{"formula": "FeSi2C6P6", "sg": "P-31m", "xc": "rVV10", "K0 [GPa]": 32}